{"compound": "AlN", "space_group": "F-43m", "system": "(110) surface, 7.7 Å film", "method": "DFT-PBE", "remark": "doubtful: it includes the strain energy of another functional's geometry", "surface energy per unit area [J m-2]": 2.3}
{"compound": "CaHfSi2", "space_group": "Amm2", "system": "(010) facet, 4.0 Å thin film", "method": "DFT-PBEsol", "work function [eV]": 3.1}
{"compound": "β-Mn-type Mo3Al2C", "method": "DFT-PBEsol", "unit-cell parameter a [Å]": 6.825, "experiment": "a = 6.86 Å (beta-Mn type (A13))"}
{"compound": "Ti2CN", "space_group": "P-3m1", "system": "neutral V_N center (site 2 of 2), 48-atom supercell", "method": "DFT-PBEsol", "average outward displacement of the defect's nearest neighbors [Å]": 0.074, "maximum change in position of a host atom [Å]": 0.075}
{"compound": "TaNbSe2Te2", "system": "atomically thin sheet", "method": "DFT-HSE06", "calculated band gap Eg [eV]": 0.0}
{"compound": "Ba3SrZr2O8", "space_group": "Amm2", "method": "DFT-PBEsol", "formation energy from the elements [eV atom⁻¹]": -3.2}
{"compound": "GaBP2", "space_group": "P3m1", "method": "PET-MAD-S 1.6 (machine-learned potential)", "lowest zone-centre optic mode frequency (negative when imaginary) [cm-1]": 134.4}
{"compound": "TiCoSi", "space_group": "Pnma", "system": "(100) facet, 12.1 Å thin film", "method": "DFT (LDA)", "surface energy per unit area [J m-2]": 3.1}